Computed values

GaAlNAs (space group Pmm2), C_{N}, sublattice concentration 1/8
functional: r²SCAN
ΔE_sub: 1.92 eV

LiPd7 (space group Fm-3m), Mg_{Li}, sublattice concentration 1/4
functional: GGA-PBE
remark: doubtful: it includes the strain energy of another functional's geometry
ΔE_sub: -0.82 eV